Calculated properties

YMg11Ag (space group C2/m) was studied in r2SCAN, where its elastic stiffness C44 equals 41.9 GPa, its elastic stiffness C55 equals 31.2 GPa, its elastic stiffness C66 equals 28.9 GPa, its elastic stiffness C15 equals 0.3 GPa, its elastic stiffness C25 equals -3.4 GPa and its elastic stiffness C35 equals 0.6 GPa.
C15H14BrMnN2O3S (space group P-1, #2) was studied in r²SCAN+rVV10 shifted to the HSE06 gap, where its index of refraction at 39° to the b-axis for a wavelength of 589 nm equals 1.85, its refractive index n for 589 nm light polarised nearly normal to the b–c plane equals 1.93 and its refractive index n for 589 nm light polarised at 45° to the c axis equals 1.96.
Mg3Rh3CuZn2 (space group P-62m, #189) was studied in r2SCAN, where its ρλ along the worst axis equals 18.0 ×10⁻¹⁶ Ω m².
Within r²SCAN+rVV10, K2Er2PaS6 (space group C2/m) is found to have a Pa local moment (4f moments not included) of 0.90 μB.
Within r2SCAN, Y3Ag3SnS8 (space group R-3m) is found to have a V/N of 23 Å3/atom.
Ge2WF8 (space group P-1, #2) was studied in r²SCAN+U+rVV10, where its calculated minimum direct band gap equals 2.47 eV and its calculated fundamental gap including spin–orbit effects equals 2.46 eV.
Within HSE06, PdSnS3 (space group C2/m, #12) is found to have a calculated energy gap of 2.0 eV.
Within r2SCAN, the 119Sn nuclear gamma resonance (NGR) spectrum of AgMnSnSe4 (space group Imma, #74) is found to have an isomeric shift of Sn referred to CaSnO3 or SnO2 of 1.56 mm/s, a Sn Mössbauer ΔEQ of 0.38 mm/s, a main component Vzz of the EFG tensor at Sn of -4.42 ×10²¹ V/m² and a Sn-site field-gradient asymmetry parameter of 0.43.
Within r2SCAN, Y3Rh4Ge4 (space group Immm, #71) is found to have a shear modulus G of 65.0 GPa, an elastic modulus (E) of 169 GPa, a Poisson's ratio ν of 0.30, a mass density of 8.15 g/cm³, a bulk modulus of 142 GPa and a universal anisotropy index A^U of 0.26.
Within r²SCAN+rVV10, Hf(HPO3)2 (space group P-3m1, #164) is found to have an energy separation ΔE to the next valence band of 0.28 eV.
Within r2SCAN, BaLu2O4 (space group Pnma, #62) is found to have an energy separation ΔE to the next valence band of 0.00 eV.
Within r2SCAN, Sr2Y2Si2O (space group I4/mmm, #139) is found to have a mean Bader atomic volume of strontium of 21.8 Å3, a mean Bader atomic volume of yttrium of 15.6 Å3, a mean Bader atomic volume of silicon of 44.1 Å3 and a mean Bader atomic volume of oxygen of 14.2 Å3.